When Sr2Au2Zn3 (space group C2/m) is calculated with DFT-r2SCAN, the shear modulus is 22.3 GPa, the Young's modulus is 58.9 GPa, the negative ratio of transverse to axial strain is 0.32, the density ρ is 7.93 g/cm^3, the bulk modulus (K) is 53.3 GPa and the universal elastic anisotropy (AU) is 0.77.

We ran DFT-r2SCAN on MgAg4Al2 (space group R-3m) and found that its Bader volume averaged over Mg sites is 5.8 Å³, its Bader volume averaged over Ag sites is 23.5 Å³ and its Bader volume averaged over Al sites is 11.9 Å³.